Task: estimate the RPBE//r2SCAN+rVV10 result for the etch step *Al + *NH2 + HCl(g) → *Al-Cl + NH3(g) (HCl turning NH2 into NH3; once the site has reacted with 1 HCl) on F/H-terminated AlN(10-10) (one F per surface Al, one H per surface N) (0.93 nm² cell) (remark: not checked against measurements; a higher saddle may lie on the way; includes a rearrangement after desorption; includes the relief of any strain from the step before; the saddle covers only a later part of the step).
Answer: overall Ea (max. rise from any state to a later one, incl. desorption) 2.66 eV

Task: estimate the r2SCAN+rVV10 result for a single Bi atom adsorbed at the B step edge (triangular microfacet) of Ir(111) (remark: this method missed its lab check on metal adatoms; the program warned about an electronic state).
Answer: adsorption energy at the base of the step, with respect to an isolated atom (negative means binding) -5.033 eV

Q: What does hybrid DFT (HSE06) give for Ca-doped wurtzite ZnS with Ca on 33.3% of cation sites (stress-free, one quasi-random Zn32Ca16S48 cell, single domain) (remark: not checked against measurements)?
A: The stiffness coefficient C11 is 79 GPa, the stiffness coefficient C12 is 47 GPa, the stiffness coefficient C13 is 41 GPa, the stiffness coefficient C33 is 60 GPa and the stiffness coefficient C44 is 18 GPa.

Q: What does HSE06 on r2SCAN geometries give for an O atom (bonded to 3 In and 1 Zn; 2.84 Å from the defect) at interstitial H (charge -1; as H on metal; nearest metals Zn at 1.6 Å, Zn at 1.8 Å, Zn at 2.9 Å, In at 2.9 Å and In at 3.1 Å) in amorphous In-Zn oxide (In:Zn = 2:1) (remark: such values missed their lab check; a learned potential made the glass; usually not the lowest form at this charge)?
A: The ¹⁷O C_Q is -3.26 MHz.